First-principles data

Formula & Symmetry & Case & Functional & Remark & Result \\
\hline
ordered Hf0.5Zr0.5O2 & Pc, #7 & complex formed by Al replacing Zr and La replacing Hf, ferroelectric orthorhombic phase with alternating (001) planes of Hf and Zr, q = -1, S = 1/2, near-C1 symmetry & r2SCAN on HSE06 geometries & this charge is never the stable one & net spin on all the Al atoms -0.01 electrons; net spin on all the Hf atoms -0.02 electrons; net spin on all the La atoms 0.01 electrons; net spin on all the O atoms 1.02 electrons; net spin on all the Zr atoms 0.00 electrons \\
AlN & - & complex formed by Ca replacing Al and H at an interstitial site, q = +1, S = 1/2, approximately C1 symmetry & PBEsol on HSE06 geometries & - & net spin on all the Al atoms 0.02 electrons; net spin on all the Ca atoms 0.05 electrons; net spin on all the H atoms 0.00 electrons; net spin on all the N atoms 0.94 electrons \\
wurtzite GaN & P63mc & Al on Ga's site next to Li on Ga's site, charge -1, spin 1/2, about C1 symmetry & DFT-HSE06 & - & net spin on all the Al atoms 0.00 electrons; net spin on all the Ga atoms -0.02 electrons; net spin on all the Li atoms 0.02 electrons; net spin on all the N atoms 1.00 electrons \\
α-Al2O3 & R-3c, #167 & complex formed by Mg replacing Al and Si replacing Al, q = -1, S = 1/2, approximately C1 symmetry & r2SCAN on HSE06 geometries & this charge is never the stable one & net spin on all the Al atoms 0.03 electrons; net spin on all the Mg atoms 0.00 electrons; net spin on all the O atoms 0.44 electrons; net spin on all the Si atoms 0.52 electrons \\
diamond-cubic Ge & Fd-3m & Al on Ge's site next to S on Ge's site, at the measured lattice, charge 0, spin 1/2, about C3v symmetry & DD-PBE0 on HSE06 geometries & the cell is far too small for this state; sensitive to the k-mesh & net spin on all the Al atoms 0.01 electrons; net spin on all the Ge atoms 0.93 electrons; net spin on all the S atoms 0.05 electrons \\
β-Si3N4 & - & complex formed by Al replacing Si and Hf replacing Si, net charge 0, electron spin 1/2, roughly Cs local symmetry & DFT-HSE06 & - & net spin on all the Al atoms 0.00 electrons; net spin on all the Hf atoms -0.01 electrons; net spin on all the N atoms 1.01 electrons; net spin on all the Si atoms 0.00 electrons \\
monoclinic ZrO2 & - & complex formed by Al replacing Zr and Ta replacing Zr, q = -1, S = 1/2, approximately C1 symmetry & DFT-HSE06 & - & net spin on all the Al atoms 0.00 electrons; net spin on all the O atoms 0.25 electrons; net spin on all the Ta atoms 0.60 electrons; net spin on all the Zr atoms 0.15 electrons \\
h-BN & P63/mmc, #194 & complex formed by Al replacing B and B on the N site, experimental lattice parameters, q = +1, S = 1/2, approximately Cs symmetry & DFT-HSE06 & - & net spin on all the Al atoms 0.13 electrons; net spin on all the B atoms 0.58 electrons; net spin on all the N atoms 0.29 electrons \\